First-principles data

ordered Cs0.5K0.5ClF in No. 107 was studied in DFT-r2SCAN, where its electron density of states mass equals 2.8 m_e, its effective density of conduction states at 300 K equals 1.2e+20 per cm³, its distance to the next conduction band equals 2.75 eV, its hole mass equals 3.1 m_e, its hole density of states mass equals 7.9 m_e and its effective density of valence states at 300 K equals 5.5e+20 per cm³.